{"formula": "a-SiO2 with an OH site density of 4.1 sites/nm²", "case": "reaction O-H* + Ru(EtCp)2 → O-Ru(EtCp)* + EtCpH (Ru(EtCp)2 = bis(ethylcyclopentadienyl)ruthenium) at a full inhibitor layer of acetylacetone (enol) (bound by Hacac → C5H7O2* + H*; 0.7 per nm²), cell footprint 1.45 nm², gas pressure set to 10 Pa", "xc": "transition-state theory on ωB97M-V//r²SCAN+rVV10", "remark": "not checked against measurements; one patch of a glass that a learned potential made; the slab has a lower form; with estimated vibrations", "log10 of the rate constant of desorption of the gaseous product in s⁻¹ (250 °C)": 2.4, "log10 of the reaction probability per collision (250 °C)": -19.3}